DFT results

| Formula | Symmetry | Theory | Remark | E_mix (ref. Ti2N2O and Ti2N2S, both Cmc21) [meV per atom] |
|---|---|---|---|---|
| Ti4N4SO | Cm | MACE-MPA-0 (machine-learned potential) | doubtful: the cell and its end members may not have kept one structure | 15.75 |